gaseous TaCl3(OiPr)2⁻ (doublet, anion of: trichlorodiisopropoxotantalum) was studied in ωB97X-D3(BJ), where its largest chlorine–tantalum–oxygen bond angle equals 113 deg and its O-Ta-O bond angle equals 134 deg.